DFT results

- MgAg2GeTe4 (space group R-3m): r2SCAN+rVV10 net magnetic moment 0.00 μB/atom
- BiY4RbTe4 (space group R3m): r2SCAN+rVV10 net magnetic moment 0.00 μB/atom
- LiTiIrSi (space group F-43m), temperature: 300: Boltzmann equation in r2SCAN mean lattice thermal conductivity at 300 K by the Boltzmann equation in r2SCAN 20.37 W/(m K), lattice thermal conductivity in its worst direction at 300 K by the Boltzmann equation in r2SCAN 20.37 W/(m K), ratio of the best direction's lattice thermal conductivity to the worst's at 300 K by the Boltzmann equation in r2SCAN 1.00, mean width of the phonons, as a share of their frequency, at 300 K by the Boltzmann equation in r2SCAN 0.50 %, share of the lattice thermal conductivity that is tunnelling between modes at 300 K by the Boltzmann equation in r2SCAN 1.00 %
- Al2MgO4 (space group P4_122): a fit to the RPA's screening (on r2SCAN's bands) inverse range of the screening 1.46 Å⁻¹